First-principles data

1. Mo(110), with half a layer of O in threefold hollows (2×1), then modified (added F: 7.2 per nm²), recoil ejection of MoO from the surface, kick along the outward normal to the group MoO as a whole with ligands that it shared with its neighbours, which has 10 Mo-Mo, 1 Mo-F, 1 Mo-O and 2 O-Mo bonds to the surface and whose Mo lies 1.42 Å below the highest atom, 1.12 nm² cell at 0 K: PBEsol on r2SCAN geometries (remark: the same calculation in r2SCAN missed its lab check on differences between elements' cohesive energies) frozen-atom removal energy (to take neutral MoO far away with every atom frozen) 12.07 eV